[r2SCAN meta-GGA] Nd2Ir2O7 (neodymium iridate) in Cmc2_1, (010) facet: surface energy = 0.7 J/m²